Simulation summary

Calculations on SnAg2La8 [C2/m, No. 12] with r2SCAN meta-GGA yield a second-order elastic constant C44 of 16.6 GPa, a second-order elastic constant C55 of 10.5 GPa, a second-order elastic constant C66 of 22.5 GPa, a second-order elastic constant C15 of -3.6 GPa, a second-order elastic constant C25 of -2.2 GPa and a second-order elastic constant C35 of -0.9 GPa.
Calculations on Ni4P3S5 [R3, No. 146] with r2SCAN meta-GGA yield a second-order elastic constant C11 of 197 GPa, a second-order elastic constant C12 of 65.9 GPa, a second-order elastic constant C13 of 62.9 GPa, a second-order elastic constant C33 of 191 GPa, a second-order elastic constant C44 of 71.8 GPa and a second-order elastic constant C14 of -0.2 GPa.
With r2SCAN meta-GGA, we obtain for GaCu2CaF8 [C2/m, No. 12] a second-order elastic constant C44 of 15.3 GPa, a second-order elastic constant C55 of 26.9 GPa, a second-order elastic constant C66 of 10.9 GPa, a second-order elastic constant C15 of 23.3 GPa, a second-order elastic constant C25 of 0.5 GPa and a second-order elastic constant C35 of 5.5 GPa.
With r2SCAN meta-GGA, we obtain for HfNb2C3 [Immm] a second-order elastic constant C44 of 187 GPa, a second-order elastic constant C55 of 249 GPa and a second-order elastic constant C66 of 188 GPa.
Calculations on MgSr2SbAs [Cmc2_1, No. 36] with r²SCAN+rVV10 yield a second-order elastic constant C44 of 18.5 GPa, a second-order elastic constant C55 of 34.8 GPa and a second-order elastic constant C66 of 32.4 GPa.
With r²SCAN+rVV10, we obtain for ordered InSe0.5S0.5 [P3m1, No. 156] (remark: elastically unstable) a second-order elastic constant C11 of 45.2 GPa, a second-order elastic constant C12 of 17.2 GPa, a second-order elastic constant C13 of 3.8 GPa, a second-order elastic constant C33 of 21.7 GPa, a second-order elastic constant C44 of -6.0 GPa and a second-order elastic constant C14 of -0.8 GPa.
With r2SCAN meta-GGA, we obtain for Cu2Ag2O3 [I4_1/amd, No. 141] a second-order elastic constant C11 of 179 GPa, a second-order elastic constant C12 of 59.3 GPa, a second-order elastic constant C13 of 113 GPa, a second-order elastic constant C33 of 265 GPa, a second-order elastic constant C44 of 8.5 GPa and a second-order elastic constant C66 of 4.6 GPa.
Calculations on GaMn5S8 [F-43m, No. 216] with r2SCAN meta-GGA yield a second-order elastic constant C11 of 83.1 GPa, a second-order elastic constant C12 of 71.7 GPa and a second-order elastic constant C44 of 39.5 GPa.